Computed values

HSE06 predicts that Ca$_3$MgO (calcium magnesium oxide) (Pm$\bar{3}$m) (constrained to the Ba$_3$MgO lattice) has a density of states within about 0.2 eV of the Fermi energy of 0.418 states/eV per atom.